First-principles data

CoPt2NiSi2 (space group R-3m)
functional: LDA
average DOS within approximately ±0.2 eV of the Fermi level: 0.770 states/eV per atom
near-E_F spin polarization: -55.85 %
largest on-site spin moment: 1.506 Bohr magnetons